First-principles data

Task: estimate the harmonic transition-state theory on rev-vdW-DF2 result for the reaction Ir(EtCp)(cod)* → Ir(cod)* + (EtCp)* on Ir(111) precovered with 5.0 O per nm² (1.61 nm² cell, cod: 1,5-cyclooctadiene) (remark: this method missed its lab check on clean surfaces' barriers; any barrier to entering the layer is left out; the saddle is mainly another motion than the bond's breaking; may be too fast, as any rise to the separated fragments isn't counted).
Answer: common logarithm of the reaction probability per surface collision from the gas phase at 300 °C, layer blocking not included -1.6